DFT results

Q: What does HSE06 hybrid DFT give for indium(III) nitride [P42/mnm] (-1.5% (001) biaxial strain, out-of-plane dimension fixed)?
A: The average nearest-neighbour interatomic distance is 2.108 Å, the shortest In–X distance (X in the first shell) is 2.108 Å and the maximum distance from In to its first-shell neighbors is 2.171 Å.

Task: estimate the HSE06@PBE result for Ga2AlPAs2 [Imm2] (under biaxial strain of -2% in the (010) plane).
Answer: computed bandgap energy 1.71 eV